Simulation summary

Nb2Mn3Be in R-3m, no. 166, (0001) face, nonmagnetic calculation | DFT-PBEsol | surface energy: 3.2 J/m²
YSi5 in Immm, no. 71 | DFT (r2SCAN) | ρ: 3.66 g cm⁻³ | E_compound − E_competing phases: 225 meV atom⁻¹ | energy of cohesion: 4.67 eV per atom | total DOS at the Fermi energy: 0.36 per eV per atom